DFT results

InGa4Al3Sb8 (space group Pm); r2SCAN+D3(BJ); hole mass (harmonic mean over directions): 0.114 m_e
InAlP2 (space group P3m1); PBEsol; hole mass (harmonic mean over directions): 0.330 m_e
NaLaHf2O6 (space group I-42m); PBEsol; hole mass (harmonic mean over directions): 1.138 m_e
NaLi2N3O6 (space group Imm2); LDA (remark: doubtful); hole mass (harmonic mean over directions): 2.826 m_e
HfGeZrTiO8 (space group I-4); PBEsol; hole mass (harmonic mean over directions): 2.020 m_e; shear modulus (Hill average): 49.13 GPa; Young's modulus (Hill average): 137.3 GPa; elastic constant C11: 400.6 GPa; elastic constant C12: 185.6 GPa; elastic constant C13: 128.4 GPa
HfZr3O8 (space group Amm2); PBE (remark: doubtful); hole mass (harmonic mean over directions): 1.559 m_e
SnSiC2 (space group I-42d); PBE; hole mass (harmonic mean over directions): 0.403 m_e; shear modulus (Hill average): 126.5 GPa; Young's modulus (Hill average): 302.3 GPa; elastic constant C11: 283.2 GPa; elastic constant C12: 103.1 GPa
In6TeSSe4 (space group Cm), two-dimensional (2D) nanosheet, 1L; LDA; hole mass (harmonic mean over directions): 0.293 m_e
Cd6Mg5HgS6Te6 (space group P31m); r2SCAN+D4; hole mass (harmonic mean over directions): 0.366 m_e
Pb3Hf2TiO9 (space group Cm); WC (remark: doubtful); hole mass (harmonic mean over directions): 0.724 m_e
WMoS4 (space group Pmmn); PBE+D3(BJ); hole mass (harmonic mean over directions): 0.682 m_e
Mg2GeZnO4 (space group P2/m); revTPSS (remark: doubtful); hole mass (harmonic mean over directions): 1.249 m_e
FePdAs2Se2 (space group P2_1); PBEsol (remark: doubtful: the gap is so narrow that the bands may be inverted); hole mass (harmonic mean over directions): 0.595 m_e
Al6P2SbAs3 (space group Cm); r2SCAN (remark: doubtful); hole mass (harmonic mean over directions): 0.312 m_e
Hf3SSe5 (space group R3), two-dimensional (2D) nanosheet, 1L; optB88-vdW; hole mass (harmonic mean over directions): 0.205 m_e
HfTiNi2Sn2 (space group Pmn21); WC; hole mass (harmonic mean over directions): 0.763 m_e
ScInAlN3 (space group Cc); PBEsol (remark: doubtful); hole mass (harmonic mean over directions): 1.619 m_e
Sn2BiSb3Te8 (space group Cm), sheet, 2 layers; rev-vdW-DF2; hole mass (harmonic mean over directions): 0.367 m_e
rhombohedral antimony triiodide (space group R-3); LDA; hole mass (harmonic mean over directions): 1.040 m_e
CsKAgInCl6 (space group F-43m); r2SCAN (remark: doubtful); hole mass (harmonic mean over directions): 0.690 m_e
BaSrSnTiO6 (space group Pmmm); PBE; hole mass (harmonic mean over directions): 1.101 m_e
In4Se3S (space group C2/m), two-dimensional (2D) nanosheet, 1L; PBE+D3(BJ); hole mass (harmonic mean over directions): 4.021 m_e
scandium(III) chloride (ScCl3) (space group R-3), two-dimensional (2D) nanosheet, 2-layer-thick film; PBE+D3(BJ) (remark: doubtful); hole mass (harmonic mean over directions): 1.114 m_e
CsRbPtI6 (space group F-43m); PBEsol (remark: doubtful: the gap is so narrow that the bands may be inverted); hole mass (harmonic mean over directions): 0.742 m_e